Calculated properties

According to PBEsol on HSE06 geometries, a complex of manganese incorporated on the gallium sublattice and arsenic incorporated on the nitrogen sublattice in alpha-gallium mononitride (charge +2, spin 1, about C3v symmetry, nucleus: Ga with 3 N at 1.92 Å and 1 As at 2.32 Å, 3.8 Å from the atom with the most spin, mean of 3 alike) (remark: the isotropic part lacks core polarization) has a ⁶⁹Ga isotropic hyperfine coupling of 8.53 MHz and a ⁶⁹Ga anisotropic hyperfine parameter b (A∥ = a + 2b) of 2.77 MHz.
According to hybrid DFT (HSE06), a complex of the gallium self-interstitial and magnesium incorporated on the gallium sublattice in beta-gallium sesquioxide (C2/m) (charge +1, spin 1/2, on the Ga site with 6 O at a mean 2.00 Å, about C1 symmetry, nucleus: Ga with 4 O at 1.82 to 2.21 Å and 1 Ga at 2.48 Å, part of the defect and with the most spin) (remark: this charge is never the stable one; the isotropic part lacks core polarization) has a ⁶⁹Ga isotropic hyperfine coupling of 2321 MHz and a ⁶⁹Ga anisotropic hyperfine parameter b (A∥ = a + 2b) of 76.3 MHz.